According to r2SCAN+rVV10//rev-vdW-DF2, the reaction Ru(Me-amd)2(CO)2* → Ru(CH3NC(CH3)NCH2)(Me-amd)(CO)2* + H* on Ru(10-15) precovered with 5.9 Si per nm² (1.69 nm² cell, Me-amd: N,N'-dimethylacetamidinate) (remark: the same calculation in rev-vdW-DF2 missed its lab check on clean surfaces' barriers; an adsorbed state may be short-lived) has an activation barrier relative to the adsorbed reactant of 0.91 eV.
At the rev-vdW-DF2 level, the decomposition of surface-bound (CH3)2NNH2 to surface-bound CH3N(CH2)NH2 and H on Mo(110) with 8.0 coadsorbed Cl atoms per nm² (1.12 nm² cell) (remark: this method missed its lab check on clean surfaces' barriers; the layer rearranges into a higher form than its reference, and a lower one may exist; the barrier may be too high, as the path starts above the reactants' lowest state) shows an activation barrier relative to the adsorbed reactant of 1.02 eV.
According to r2SCAN+rVV10//rev-vdW-DF2, the reaction Ir(C2H4)2(acac)* → Ir(C2H4)2* + acac* on Ir(211) precovered with 7.7 CO per nm² (1.82 nm² cell, acac: acetylacetonate) (remark: the same calculation in rev-vdW-DF2 missed its lab check on clean surfaces' barriers; the barrier may be too high, as the path starts above the reactants' lowest state; DFT didn't follow the whole path) has an activation barrier relative to the adsorbed reactant of 0.33 eV and a transition-state energy relative to the gas-phase reactant of -1.19 eV.
At the r2SCAN+rVV10//rev-vdW-DF2 level, the reaction Rh(EtCp)(CO)2* → Rh(EtCp)(CO)* + CO* on Rh(111) precovered with 1.3 (EtCp) per nm² (1.57 nm² cell) (remark: the same calculation in rev-vdW-DF2 missed its lab check on clean surfaces' barriers; the slab's lower magnetic state isn't used) shows an activation barrier relative to the adsorbed reactant of 0.05 eV and a transition-state energy relative to the gas-phase reactant of -3.91 eV.